Simulation summary

r2SCAN+rVV10 run on rhombohedral silver aluminum sulfide AgAlS2 [R-3m] finished: magnetic moment = 0.00 μ_B/atom
PBEsol run on rhombohedral Ra-Au-Hg-Tl compound Ra4AuHg2Tl [R-3m] finished: magnetic moment = 0.00 μ_B/atom